formula, space group, method, result
Rb2BaOsO4, I-4, r2SCAN meta-GGA, average Bader charge of Rb 0.82 e; average Bader charge of Ba 1.60 e; average Bader charge of Os 1.58 e; average Bader charge of O -1.20 e
CsNa2Be6(BO3)5, C2, r2SCAN meta-GGA, average Bader charge of Cs 0.91 e; average Bader charge of Na 0.89 e; average Bader charge of Be 1.76 e; average Bader charge of B 2.42 e; average Bader charge of O -1.69 e
Ni2InSn, Pmm2, r2SCAN meta-GGA, average Bader charge of Ni -0.35 e; average Bader charge of In 0.35 e; average Bader charge of Sn 0.35 e
V2MoO8, Cm, r2SCAN+rVV10, average Bader charge of V 2.33 e; average Bader charge of Mo 2.90 e; average Bader charge of O -0.94 e